Calculated properties

AgV2S4 (space group I41/amd, #141) by r2SCAN => mean atomic volume 18.8 A^3/atom
D023 MgAg3 by r2SCAN => formation energy -0.13 eV/atom
La3AlO (space group Pm-3m, #221) by r2SCAN => mean atomic volume 25.6 A^3/atom
orthorhombic perovskite LaGaO3 by r2SCAN => ρ_calc 7.21 g/cc, signed distance to the hull of all other phases (positive above) -16 meV atom⁻¹, crystal binding energy relative to isolated atoms 6.02 eV/atom [observed: density 7.208 g/cm³ (perovskite, from unit-cell volume)]